r2SCAN gives Zn2Sn2As3N in C2 (at 300 K) a lattice thermal conductivity (κ$_{l}$) along [100] of 10 W m⁻¹ K⁻¹, a κ$_{L}$ along b of 9.4 W m⁻¹ K⁻¹ and a κ$_{ph}$ ∥ c of 9.5 W m⁻¹ K⁻¹.

r²SCAN+U predicts that Mn$_{5}$Sr$_{5}$O$_{13}$ in P4/m (at T = 300 K) has a lattice thermal conductivity (κ$_{l}$) along [100] of 3.6 W m⁻¹ K⁻¹, a κ$_{L}$ along b of 3.6 W m⁻¹ K⁻¹ and a κ$_{ph}$ ∥ c of 5.2 W m⁻¹ K⁻¹.

r²SCAN+U predicts that CoNiLa$_{2}$O$_{6}$ in R$\bar{3}$ (at T = 600 K) has a lattice thermal conductivity (κ$_{l}$) along [100] of 1.8 W m⁻¹ K⁻¹, a κ$_{L}$ along b of 1.8 W m⁻¹ K⁻¹ and a κ$_{ph}$ ∥ c of 2.0 W m⁻¹ K⁻¹.

r2SCAN predicts that Mg7Si8O22(O2) in C2/m (at 600 K) has a lattice thermal conductivity (κ$_{l}$) along [100] of 1.8 W m⁻¹ K⁻¹, a κ$_{L}$ along b of 2.3 W m⁻¹ K⁻¹ and a κ$_{ph}$ ∥ c of 4.3 W m⁻¹ K⁻¹.

r²SCAN+U predicts that Ni$_{3}$B$_{2}$O$_{6}$ kotoite (at T = 600 K) has a phonon thermal conductivity of 5.8 W m⁻¹ K⁻¹, a lattice contribution to thermal conductivity in the isotopically pure limit of 5.9 W m⁻¹ K⁻¹, a lattice thermal conductivity at a crystallite size of 100 nm of 4.3 W m⁻¹ K⁻¹, a lattice thermal diffusivity (D$_{lat}$) of 1.5 mm²/s, a C$_{V}$ per unit volume of 3.90 MJ/(m³ K) and a heat-capacity-weighted anharmonic phonon linewidth as a percentage of frequency of 3.1.

r²SCAN+rVV10 gives AlAgSe$_{2}$ in P$\bar{4}$m2 (at T = 300 K) a phonon thermal conductivity of 1.4 W m⁻¹ K⁻¹, a lattice contribution to thermal conductivity in the isotopically pure limit of 1.4 W m⁻¹ K⁻¹, a lattice thermal conductivity at a crystallite size of 100 nm of 1.2 W m⁻¹ K⁻¹, a lattice thermal diffusivity (D$_{lat}$) of 0.88 mm²/s, a C$_{V}$ per unit volume of 1.58 MJ/(m³ K) and a heat-capacity-weighted anharmonic phonon linewidth as a percentage of frequency of 5.9.

r2SCAN predicts that BaNb$_{2}$O$_{11}$P$_{2}$ in R$\bar{3}$c (at T = 300 K) has a phonon thermal conductivity of 1.5 W m⁻¹ K⁻¹, a lattice contribution to thermal conductivity in the isotopically pure limit of 1.5 W m⁻¹ K⁻¹, a lattice thermal conductivity at a crystallite size of 100 nm of 1.4 W m⁻¹ K⁻¹, a lattice thermal diffusivity (D$_{lat}$) of 0.74 mm²/s, a C$_{V}$ per unit volume of 2.08 MJ/(m³ K) and a heat-capacity-weighted anharmonic phonon linewidth as a percentage of frequency of 3.8.

r2SCAN gives RuRhBaO$_{6}$ in P312 (at T = 300 K) a phonon thermal conductivity of 5.5 W m⁻¹ K⁻¹, a lattice contribution to thermal conductivity in the isotopically pure limit of 5.6 W m⁻¹ K⁻¹, a lattice thermal conductivity at a crystallite size of 100 nm of 4.5 W m⁻¹ K⁻¹, a lattice thermal diffusivity (D$_{lat}$) of 2.6 mm²/s, a C$_{V}$ per unit volume of 2.15 MJ/(m³ K) and a heat-capacity-weighted anharmonic phonon linewidth as a percentage of frequency of 1.5.

r²SCAN+rVV10 gives InGeS3 in P-31m (at 600 K) a phonon thermal conductivity of 2.6 W m⁻¹ K⁻¹, a lattice contribution to thermal conductivity in the isotopically pure limit of 2.6 W m⁻¹ K⁻¹, a lattice thermal conductivity at a crystallite size of 100 nm of 1.9 W m⁻¹ K⁻¹, a lattice thermal diffusivity (D$_{lat}$) of 1.4 mm²/s, a C$_{V}$ per unit volume of 1.79 MJ/(m³ K) and a heat-capacity-weighted anharmonic phonon linewidth as a percentage of frequency of 4.5.

r²SCAN+rVV10 gives SiSeS in Cmmm (at T = 600 K) a phonon thermal conductivity of 3.3 W m⁻¹ K⁻¹, a lattice contribution to thermal conductivity in the isotopically pure limit of 3.4 W m⁻¹ K⁻¹, a lattice thermal conductivity at a crystallite size of 100 nm of 3.0 W m⁻¹ K⁻¹, a lattice thermal diffusivity (D$_{lat}$) of 2.1 mm²/s, a C$_{V}$ per unit volume of 1.60 MJ/(m³ K) and a heat-capacity-weighted anharmonic phonon linewidth as a percentage of frequency of 2.9.

r2SCAN gives Zr2Ni2GaBi in I-42d (at 600 K) a phonon thermal conductivity of 4.1 W m⁻¹ K⁻¹, a lattice contribution to thermal conductivity in the isotopically pure limit of 4.1 W m⁻¹ K⁻¹, a lattice thermal conductivity at a crystallite size of 100 nm of 3.0 W m⁻¹ K⁻¹, a lattice thermal diffusivity (D$_{lat}$) of 1.9 mm²/s, a C$_{V}$ per unit volume of 2.19 MJ/(m³ K) and a heat-capacity-weighted anharmonic phonon linewidth as a percentage of frequency of 1.3.

r²SCAN+rVV10 gives Ca$_{3}$BaSe$_{4}$ in P4/mmm (at T = 300 K) a phonon thermal conductivity of 4.0 W m⁻¹ K⁻¹, a lattice contribution to thermal conductivity in the isotopically pure limit of 4.1 W m⁻¹ K⁻¹, a lattice thermal conductivity at a crystallite size of 100 nm of 2.6 W m⁻¹ K⁻¹, a lattice thermal diffusivity (D$_{lat}$) of 2.9 mm²/s, a C$_{V}$ per unit volume of 1.39 MJ/(m³ K) and a heat-capacity-weighted anharmonic phonon linewidth as a percentage of frequency of 4.3.

r²SCAN+rVV10 gives Mg2TeSe in R3m (at 300 K) a lattice thermal conductivity (κ$_{l}$) along [100] of 13 W m⁻¹ K⁻¹, a κ$_{L}$ along b of 13 W m⁻¹ K⁻¹ and a κ$_{ph}$ ∥ c of 10 W m⁻¹ K⁻¹.

r²SCAN+U gives Al$_{2}$FeO$_{4}$ in I4$_{1}$/amd (at T = 600 K) a lattice thermal conductivity (κ$_{l}$) along [100] of 7.1 W m⁻¹ K⁻¹, a κ$_{L}$ along b of 7.1 W m⁻¹ K⁻¹ and a κ$_{ph}$ ∥ c of 6.1 W m⁻¹ K⁻¹.

r²SCAN+U predicts that V$_{2}$La$_{5}$O$_{12}$ in C2 (at T = 300 K) has a phonon thermal conductivity of 2.3 W m⁻¹ K⁻¹, a lattice contribution to thermal conductivity in the isotopically pure limit of 2.3 W m⁻¹ K⁻¹, a lattice thermal conductivity at a crystallite size of 100 nm of 1.9 W m⁻¹ K⁻¹, a lattice thermal diffusivity (D$_{lat}$) of 1.0 mm²/s, a C$_{V}$ per unit volume of 2.23 MJ/(m³ K) and a heat-capacity-weighted anharmonic phonon linewidth as a percentage of frequency of 4.6.

r²SCAN+U predicts that Ba4CeMn3O12 in R-3m (at 600 K) has a phonon thermal conductivity of 1.7 W m⁻¹ K⁻¹, a lattice contribution to thermal conductivity in the isotopically pure limit of 1.7 W m⁻¹ K⁻¹, a lattice thermal conductivity at a crystallite size of 100 nm of 1.5 W m⁻¹ K⁻¹, a lattice thermal diffusivity (D$_{lat}$) of 0.60 mm²/s, a C$_{V}$ per unit volume of 2.77 MJ/(m³ K) and a heat-capacity-weighted anharmonic phonon linewidth as a percentage of frequency of 4.3.